First-principles data

α-cristobalite SiO₂(101) surface with 4.9 single silanol groups per nm², V atom (in Cl3HOV; bonded to O and 3 Cl, and to O of the surface) of the adsorbed product of the step O-H* + VOCl3 → O-VCl3(OH)*, adsorption density 0.61 nm⁻² | r2SCAN+rVV10 (remark: the product may have lower forms) | d(V–O): 1.68 angstrom | shortest V-Cl bond distance: 2.16 angstrom | longest V–Cl bond length: 2.50 angstrom | V–O bond length to the surface: 1.73 angstrom | vertical distance above the highest heavy atom of the adsorbate-free surface: 1.5 angstrom
Mo (Im-3m), cleavage through a sheet of Zn on Mo sites in the (100) plane, 2.52 Zn per nm² or 1 per 4 primitive cells of the plane, neutral cell, cut between atomic planes 1.58 Å apart | RPBE on rescaled r2SCAN geometries (remark: the same calculation in r2SCAN missed its lab check; may be of another magnetic state) | change in relaxed work of separation per Zn atom (bulk-to-surface segregation energy, negative if embrittling): -1.92 eV | relative change in relaxed W_sep vs. the pure crystal: -12.8 %
baddeleyite-type hafnium oxide, substitutional calcium impurity at the hafnium site adjacent to a substitutional nitrogen impurity at the oxygen site, charge 0, spin 1/2, on the O site with 3 Hf at a mean 2.08 Å, about C1 symmetry, nucleus: O with 1 N at 1.37 Å, 2 Hf at 2.15 to 2.16 Å and 1 Ca at 2.37 Å, 1.37 Å from the atom with the most spin | r2SCAN on HSE06 geometries | ¹⁷O nuclear quadrupole coupling e²Qq/h: -10.1 MHz | net spin within the atom's Voronoi cell: 0.176 electrons
w-aluminum nitride, substitutional lithium impurity at the aluminum site adjacent to a substitutional zinc impurity at the aluminum site, charge 0, spin 3/2, about Cs symmetry, nucleus: Al with 4 N at 1.86 to 1.89 Å, 3.82 Å from the atom with the most spin, mean of 2 alike | HSE06 (remark: the isotropic part lacks core polarization) | smallest-magnitude principal component of A(²⁷Al): -8.20 MHz | aluminum-27 A-tensor principal value ranked second by magnitude: -9.11 MHz | largest-magnitude principal value of the ²⁷Al hyperfine tensor: -9.21 MHz
a-InGaZnO (In:Ga:Zn = 2:3:1), In atom (neighbours O at 2.08, 2.10, 2.13, 2.19 and 2.31 Å; nearest metal Ga at 3.03 Å; 5.51 Å from the defect) at an O vacancy holding one H (charge 0; as H on metal; the missing O was bonded to 1 In and 2 Ga; nearest metals Ga at 1.8 Å, Ga at 2.0 Å, In at 2.5 Å, In at 2.6 Å and Ga at 3.5 Å) | r2SCAN (remark: a learned potential made the glass; it may ionize in a larger cell; this form is never the stable one in HSE06) | s-projected atomic spin population (PAW sphere): 0.011 electrons | l = 1 projected spin population in the atom's PAW augmentation sphere: 0.002 electrons | local d spin magnetization in the PAW sphere: 0.000 electrons
pseudomorphic Si₀.₅Ge₀.₅/Si(001), Si atom (bonded to 2 Si at 2.37 to 2.50 Å and 1 Ge at 2.41 Å; 1.9 Å from the defect's centre; 3.5 Å into the Si0.5Ge0.5 from the interface) at a Si vacancy (charge -1; spin moment 1 μB; 4.9 Å into the Si0.5Ge0.5 from the interface) in a stack | PBEsol ΔSCF on HSE06 geometries (remark: atoms' shifts narrowly missed their lab check; one small model of the interface; the mean of any spin-split line; includes a move of the unpaired electrons, which photoemission may not show; the frozen core made Si's shifts 12% too large in test molecules) | Si 2p binding energy shift referenced to the average in the interior of defect-free Si₀.₅Ge₀.₅: -0.14 eV
third intermediate in the aqueous oxidation of the Zn-Te bond of Zn(OH)(H2O)2-TeH (a cluster model of ZnTe) by Br2, 3 further explicit waters, etchant at 1 mol/L, multistep oxidation; at this point: with the bond whole and no new group other than water on the metal after the oxidant has split | ωB97M-V/SMD//B3LYP-D4 | Wiberg bond index of the Zn–Te bond to the leaving group: 0.28 | IAO charge on the central Zn atom: 1.48 e | q_IAO(leaving Te): 0.37 e
ordered Mg₀.₁₂₅Zn₀.₈₇₅Se (F-43m, cubic), substitutional cadmium impurity at the magnesium site, ordered phase of the alloy, optimal growth conditions for incorporation, chemical potentials of 0 eV (Cd) and -1.42 eV (Mg) relative to their elemental references | r2SCAN with HSE06 band edges (remark: not checked against measurements) | formation energy at the VBM for charge state +2: 1.03 eV | formation energy at the VBM for charge state 0: 0.06 eV | energy of defect formation with the Fermi level at the gap centre: 0.06 eV
wurtzite gallium nitride (P6₃mc, hexagonal), substitutional indium impurity at the gallium site adjacent to the hydrogen interstitial, N↑ − N↓ equivalent to 1 μB at q = 0 and 0 μB at q = -1, higher-lying local minimum at q = 0 | HSE06 (remark: one charge is never the lowest (negative U); the pair isn't bound at some charges; such values missed their lab check) | spectral width of the emission at T = 0 K (h⁺ capture, initial q = -1): 0.42 eV
ordered ZnSe₀.₂₅S₀.₇₅ (P-43m, cubic), substitutional antimony impurity at the sulfur site, alloy with ordered site occupancies | DD-RSH-CAM (remark: this method missed its lab check) | double donor level (2+/+) above Ev: 0.67 eV | double donor level (2+/+) below Ec: 3.03 eV | donor level (+/0) above Ev: 1.21 eV | donor level (+/0) below Ec: 2.50 eV | acceptor level (0/-) above Ev: 1.84 eV | acceptor level (0/-) below Ec: 1.87 eV
vapor-phase conversion of GeH₄ and Al(CH₃)₂Cl into GeH₃Cl and AlH(CH₃)₂ by exchange of ligands | transition-state theory with Eckart tunneling on ωB97M-V//ωB97X-D3(BJ) (remark: not checked against measurements) | log10 of the bimolecular rate constant in cm³/(molecule·s) at 100 °C (high-pressure limit): -28.2 | log10 of the bimolecular rate constant in cm³/(molecule·s) at 200 °C (high-pressure limit): -25.1 | log10 of the bimolecular rate constant in cm³/(molecule·s) at 300 °C (high-pressure limit): -23.0 | log10 of the bimolecular rate constant in cm³/(molecule·s) at 400 °C (high-pressure limit): -21.4
the gas-phase dissociative electron attachment e⁻ + MnCp(C2H4)(CO)2 → MnCp(CO)2⁻ + C2H4 | r2SCAN-D4//ωB97X-D3(BJ) (remark: not checked against measurements; the double hybrid and the other functionals disagree) | thermochemical onset at 0 K: -0.14 eV
CH on Se's site in free-standing monolayer 1T-HfSe2 | HSE06 (remark: depends on the cell's size; not checked against measurements) | formation energy when neutral (from graphite, H2 gas and solid Se): 3.23 eV
gaseous TaF3Cl2, name: dichlorotrifluorotantalum | binary-encounter-Bethe (BEB) theory on G0W0 levels//ωB97X-D3(BJ) (remark: not checked against measurements) | total EI cross section (200 eV): 11.3 Å² | total EI cross section (500 eV): 7.02 Å² | total EI cross section (1000 eV): 4.36 Å²
O adsorbed on Al-terminated NiAl(100), oxygen coverage of 1.5 nm⁻², most stable position | RPBE on rescaled rev-vdW-DF2 geometries (remark: the same calculation in rev-vdW-DF2 missed its lab check on pure metals; the clean slab may be magnetic) | E_ads(O) vs. H₂O(g) − H₂(g) (exothermic if < 0): -1.59 eV
H₃O⁺-assisted Si–O bond scission by HF in the aluminum silicate cluster SiF₃-OAl(OH)₂(H₂O) in water, associative mechanism, 3 additional explicit waters, preformed etchant complex at 1 mol/L | ωB97M-V/SMD//B3LYP-D4 (remark: this method missed its lab check; includes the metal's uptake of water; the metal may hold too few waters; forms with a further bridge, which can be much lower, were left out) | ΔE(IM3, adduct) relative to separated reactants: -169.5 kJ mol⁻¹ | electronic energy of TS4 relative to separated reactants, 2 H transfers: -152.4 kJ mol⁻¹ | E(adduct INT4) − E(separated reactants): -178.9 kJ mol⁻¹ | relative electronic energy of the Si–O bond-breaking transition state TS5 (separated reactants as zero): -124.2 kJ mol⁻¹ | ΔEel(separated reactants → product complex): -147.2 kJ mol⁻¹
rutile-structured GeO₂ (110) surface without adsorbates, etch step CF4(g) → CF3 (on 1 O) + F (on 1 Ge) (CF4 breaking its C-F bond), computational cell spanning 1.07 nm² in the surface plane | r2SCAN+rVV10 (remark: sensitive to the slab's thickness; so low a frequency is only rough) | ν_imag(TS) (lower bound): 172 1/cm
a 5-layer stack of MoSe2 in AbA BcB CaC BcB CaC stacking, sites lettered from the bottom, anions in capitals | optB86b-vdW (remark: not checked against measurements) | change in average atomic-site electrostatic potential from layer 1 to layer 2 (numbered from the bottom up): -42.1 mV | change in average atomic-site electrostatic potential from layer 2 to layer 3 (numbered from the bottom up): -49.8 mV | change in average atomic-site electrostatic potential from layer 3 to layer 4 (numbered from the bottom up): 47.5 mV | change in average atomic-site electrostatic potential from layer 4 to layer 5 (numbered from the bottom up): -58.0 mV
4H-SiC(11-20), clean before adsorbing 14.9 O nm⁻², simulation cell with a 1.07 nm² cross-section parallel to the surface | r2SCAN+rVV10 (remark: a lower structure may exist; a rebuilt layer, which a real surface needn't reach; this method missed its lab check on level shifts) | vacuum-level shift ΔE_vac from the unmodified surface, with the slab-interior potential as reference: 0.82 eV
aqueous [Au(NO3)2]⁻, linear, singlet, ligand bound by 2 O; ligand, in any protonation state: nitrate | ωB97M-V/SMD//B3LYP-D4 with 12 explicit outer waters | total IAO charge of the explicit outer hydration shell: -0.18 e
the gas-phase protolysis PtF6 + HCl → PtClF5 + HF | CCSD(T)//ωB97X-D3(BJ) (remark: the same calculation in ωB97M-V missed its lab check on transition metals' reaction enthalpies; strong spin-orbit coupling is left out) | enthalpy change from reactants to products at 298 K: -81.6 kJ mol⁻¹
S-decorated O vacancy near the interface of amorphous HfO₂ on amorphous In₂O₃, 0.6 Å deep in a-In₂O₃, measured from interface 1 | r2SCAN (remark: one site in one model; one charge is only metastable; the glass itself may hold the carrier; the passivant doesn't stay bonded at the defect; includes a wider rearrangement of the stack; the same calculation in HSE06 missed its lab check) | trap energy ET − EV for the +6/+4 transition, with respect to the a-In₂O₃ valence band: 1.32 eV
hydroxylated α-phase Al₂O₃(0001) at 15.3 bridging OH per nm², reaction O-H* + (O)2SiH(NMe2)* → (O)3SiH* + HNMe2 (later ligand exchange; following O-H* + SiH(NMe2)3 → O-SiH(NMe2)2* + HNMe2 and then O-H* + O-SiH(NMe2)2* → (O)2SiH(NMe2)* + HNMe2; the grafted Si is bonded to two O of the surface), calculated in a cell of 1.37 square nanometers | rev-vdW-DF2//r2SCAN+rVV10 (remark: not checked against measurements) | E(separated products) − E(initial state): 0.44 eV
ZnTe:N (F-43m, [N] = 1.1×10²¹ cm⁻³, 6.25% of the Te sublattice), periodic impurity array (q = 0), undoped r2SCAN+rVV10 latt. params., w/o SOC | LAK on r2SCAN geometries (remark: not checked against measurements) | band velocity at the Fermi surface normalized to the undoped band's (corrected for the dopant array's band folding): 0.93 | Bloch character of the unfolded band at the Fermi energy: 83 % | N-derived fraction of the band at the Fermi level EF: 1.5 % | contribution of the replaced host atom to the band at the Fermi surface before doping: 5.1 %
a-InGaZnO (In:Ga:Zn = 1:4:1), O atom (bonded to 4 Ga at 1.85 to 2.26 Å), non-defective cell, melt-quench realization 4 | LAK on r2SCAN geometries (remark: such values missed their lab check; a learned potential made the glass) | ¹⁷O quadrupolar coupling constant C_Q: 2.79 MHz
aqueous cleavage of the Sn-O bond of Sn(CH₃)₂(OH)-OSn(OH)₂CH₃ (a cluster model of a tin-oxo resist) by HF₂⁻, pathway with the entering group first bound to the metal, at 1 M etchant with 3 more explicit waters | ωB97M-V/C-PCM//B3LYP-D4 (remark: this method missed its lab check; includes the metal's uptake of water; the metal may hold too few waters; forms with a further bridge, which can be much lower, were left out) | ΔG of the product complex vs. separated reactants (25 °C): -35.5 kJ mol⁻¹
perovskite BaTiO₃ with 2 Ba replaced by Na and 2 Ti by Nb in a supercell of 8 formula units, SG Cm, 1 SQS, stress = 0, pseudocubic a ≤ b ≤ c | LDA (remark: not checked against measurements; includes local shifts around the defects) | mean polar displacement Δ_Ti along a: 0.050 angstrom | site-averaged Ti polar displacement δb: 0.050 angstrom | mean Ti polar displacement ⟨uc⟩: 0.140 angstrom
Ir (Fm-3m), randomly placed S atoms on Ir sites, 2.9 per 100 lattice sites | PBEsol (remark: not fully relaxed) | N(EF): 0.89 states/(eV atom)
AlH(CH₃)₂Cl(ads) → Al(CH₃)₂Cl(ads) + H(ads) on Al/Cu-terminated η2-CuAl(001) in the b < c < a axis setting | optB88-vdW//rev-vdW-DF2 (remark: the same calculation in rev-vdW-DF2 missed its lab check) | activation energy from the adsorbed reactant: 0.60 eV
amorphous Ga₂O₃ (a-Ga₂O₃), O atom (bonded to 3 Ga; 3.10 Å from the defect) at interstitial H (charge +1; as a hydroxyl; nearest metals Ga at 2.4 Å, Ga at 2.4 Å, Ga at 2.8 Å, Ga at 3.0 Å and Ga at 3.3 Å) | LAK on r2SCAN geometries (remark: such values missed their lab check; a learned potential made the glass) | ¹⁷O quadrupolar coupling constant C_Q: 5.09 MHz
the reactant complex of the gas-phase silylation YCl3 + Si2Cl6 → Y(SiCl3)Cl2 + SiCl4, singlet | PW6B95-D3(BJ)//ωB97X-D3(BJ) (remark: not checked against measurements) | relative enthalpy at 298 K (vs. separated reactants): -67.0 kJ mol⁻¹
A-lanthanum oxide, substitutional hafnium impurity at the lanthanum site adjacent to a missing oxygen atom, charge -2, spin 3/2, on the O site with 4 La at a mean 2.39 Å, about C3v symmetry, nucleus: Hf with 3 O at 2.02 Å, part of the defect, 3.41 Å from the atom with the most spin | DD-PBE0 on HSE06 geometries (remark: hardly checked against measurements for such a metal; the ground state is unsure; the isotropic part lacks core polarization) | ¹⁷⁷Hf isotropic hyperfine parameter a_iso: -83.6 MHz | axial part (A∥ − A_iso)/2 of the ¹⁷⁷Hf hyperfine tensor: 1.47 MHz